Computed values

With r2SCAN, we obtain for orthorhombic ZrAuZnSn (0 1 0) (space group Pmmm) (terminated by ZrZn over AuSn) a work function Φ of 3.73 eV. With HSE06, we obtain for a vacancy on the arsenic sublattice in monoclinic SbAs$_3$Se$_6$ (space group P2$_1$/m) (Wyckoff 2e, x = 0.59, y = 0.25, z = 0.63) a charge-state transition level (3-/+) referenced to the VBM of 0.40 eV and a charge-state transition level (3-/+) under the CBM of 0.54 eV. With r2SCAN with HSE06 band edges, we obtain for a vacancy on the indium sublattice in orthorhombic AgBi$_2$InS$_5$ (space group Cmc2$_1$) (at the allowed chemical potentials that minimize its formation energy) a formation energy at the VBM for charge state +1 of 0.66 eV and a formation energy at the VBM for charge state -3 of 2.88 eV. Calculations on cadmium on the lithium site in wurtz-stannite Li$_2$CdSiS$_4$ with r2SCAN with HSE06 band edges yield a number of singly occupied orbitals in the +1 charge state of 0.00, a number of singly occupied orbitals in the 0 charge state of 1 and a number of singly occupied orbitals in the -1 charge state of 0.00. Calculations on the (001) surface of Ca2MgSi2O7 (space group P-421m) (ending in half a plane of Ca over 2 O) with r2SCAN yield a mean of the two principal surface stresses (tension positive) of -2.1 N/m. With r2SCAN+U, we obtain for monoclinic NiMnIn$_2$O$_6$ (1 1 1) (space group P2$_1$/c) (terminated by 3 O over O, from the bulk band edges) an E$_{vac}$ − E$_{CBM}$ of 4.84 eV. Calculations on orthorhombic Mn$_3$Ta$_2$S$_8$ (0 1 0) (space group Pbam) (terminated by S over Mn and S) with r2SCAN yield a surface relaxation Δz of the outer S atoms (relative to the slab center, outward positive) of -0.01 Å. With r2SCAN+rVV10 with HSE06 band edges, we obtain for a vacancy on the magnesium sublattice in rhombohedral MgGa$_2$Se$_2$S$_2$ (space group R$\bar{3}$m) a charge-state transition level (2-/-) referenced to the VBM of 1.25 eV and a charge-state transition level (2-/-) under the CBM of 1.13 eV. With r2SCAN with HSE06 band edges, we obtain for substitutional nickel on the cadmium site in rhombohedral ordered Hg$_{0.5}$Cd$_{0.5}$O (space group R$\bar{3}$m) a charge-state transition level (+/2+) referenced to the VBM of 0.41 eV, a charge-state transition level (+/2+) under the CBM of 1.50 eV, a charge-state transition level (0/+) referenced to the VBM of 0.93 eV and a charge-state transition level (0/+) under the CBM of 0.98 eV. Calculations on substitutional nitrogen on the tellurium site in tetragonal Ga$_4$GeSb$_2$Te (space group I$\bar{4}$2m) with r2SCAN+rVV10 with HSE06 band edges yield a charge-state transition level (-/0) referenced to the VBM of 0.01 eV and a charge-state transition level (-/0) under the CBM of 0.90 eV. Calculations on substitutional chlorine on the selenium site in orthorhombic Na$_2$Se$_3$ (space group Pnma) (4c position, (x, y, z) = (0.25, 0.25, 0.84)) with r2SCAN with HSE06 band edges (remark: further charges may be stable) yield a charge-state transition level (-/+) referenced to the VBM of 0.40 eV and a charge-state transition level (-/+) under the CBM of 1.00 eV. With r2SCAN with HSE06 band edges, we obtain for selenium on the mercury site in defect chalcopyrite HgAl$_2$Se$_4$ a zero-phonon line (ZPL) for electron capture at q = +1 of 1.58 eV, a Franck-Condon shift d$_{FC}$ for capture of an electron by a center of charge +1 of 0.43 eV, a mean energy of the phonons coupled to electron capture by a center of charge +1 of 30 meV, a lower limit on the Huang–Rhys factor for electron capture by a center of charge +1 of 14.4, a classical barrier for electron capture by multiphonon emission at a center of charge +1 of 0.78 eV and a PL band maximum ħω_max for radiative capture of a CBM electron in charge state +1 of 1.15 eV. With r2SCAN+rVV10, we obtain for trigonal Ca$_3$Mg$_2$Cu$_2$Sb$_4$ (0001) (space group P$\bar{3}$m1) (terminated by Mg over Sb, from the bulk band edges) an E$_{vac}$ − E$_{CBM}$ of 2.49 eV. Calculations on a neutral vacancy on the germanium sublattice in hexagonal Y$_5$Ge$_3$ (space group P6$_3$/mcm) (germanium-rich environment) with r2SCAN yield a defect formation energy without geometry optimisation of 3.86 eV. With r2SCAN with HSE06 band edges, we obtain for a vacancy on the zinc sublattice in cubic ordered Mg$_{0.125}$Zn$_{0.875}$Se (space group F$\bar{4}$3m) (on the 4b lattice site at 0.5, 0.5, 0.5) a number of singly occupied orbitals in the +2 charge state of 0.00, a number of singly occupied orbitals in the -1 charge state of 1 and a number of singly occupied orbitals in the -2 charge state of 0.00. With HSE06, we obtain for substitutional niobium on the gallium site in β-Ga$_2$O$_3$ (space group C2/m) (4i position, fractional coordinates 0.34, 0, 0.19) (remark: further charges may be stable) a charge-state transition level (+/2+) referenced to the VBM of 2.82 eV and a charge-state transition level (+/2+) under the CBM of 1.39 eV.